Calculated properties

According to HISS, Si dangling bond back-bonded to two Si and one O near the SiO2/Si(001) interface (1.2 Å into the Si from interface 1, total charge 0, reaction: Si• + NH3 → Si-NH2 + H) (remark: one path at one site in one model; the bonds that change differ from those named; the released atom ends up bonded, not free; only one step of a longer route, starting from an intermediate; not checked against measurements) has an ETS − E(DB⁰) − E(NH3, gas) of 0.41 eV. At the r2SCAN+rVV10 level, a near-interface Ge dangling bond backed by three Ge, GeO2 on Ge(001) (0.9 Å into the Ge from interface 1, total charge 0, reaction: among the atoms of Ge• + NH3, a step that breaks Ge-Ge and N-H and forms Ge-H and Ge-N) (remark: one path at one site in one model; a more direct path may be much lower; may include a change elsewhere in the stack; more than one step, with one saddle converged; not checked against measurements) shows an ETS − E(DB⁰) − E(NH3, gas) of 1.58 eV. At the r2SCAN+rVV10 level, an As dangling bond (backed by one Al, one Ga and one In) near the interface of Al2O3 on As-terminated In0.5Ga0.5As(001) (1.1 Å into the In0.5Ga0.5As from interface 1, the upper As-terminated (001) face of In0.5Ga0.5As against Al2O3, total charge 0, reaction: among the atoms of As• + NH3, a step that breaks As-As and N-H and forms As-H and As-N) (remark: one path at one site in one model; a more direct path may be much lower; not checked against measurements) shows an ETS − E(DB⁰) − E(NH3, gas) of 0.38 eV.